DFT results

compound	system	method	remark	energy above the wurtzite phase [meV per formula unit]
strontium and titanium co-doped zinc blende GaN, 4.17 at.% Sr and 4.17 at.% Ti on the cation sublattice	fully relaxed, single Ga44Sr2Ti2N48 SQS	r²SCAN	not checked against measurements	35.4